Computed values

InP(100)-(2×2), ending in P dimers with one H each, etch step *In + *PH + HCl(g) + H2O(g) → *In-Cl + *PH-H + H2O(g) (HCl splitting its H-Cl bond over In and PH, with H2O as the proton's relay), surface unit cell of 1.39 nm²
functional: r²SCAN+rVV10
bond length of the newly formed In–Cl bond in the product state: 2.60 Å
bond length of the newly formed P–H bond in the product state: 1.42 Å